Simulation summary

bare α-Al2O3(0001), etch step *AlCl + HCl(g) → *AlCl-Cl + H (on 1 O) (HCl splitting its H-Cl bond; once the site has reacted with 1 HCl), 1.37 nm² cell / r²SCAN+rVV10 / length of the new Al-Cl bond in the product: 2.32 Å
the gas-phase dissociative ionization e⁻ + Si(NMe2)(OMe) → Si(NMe2) + OCH3⁺ (rearranged) + 2 e⁻ / CCSD(T)//ωB97X-D3(BJ) (remark: not checked against measurements) / thermochemical threshold energy at 0 K: 11.75 eV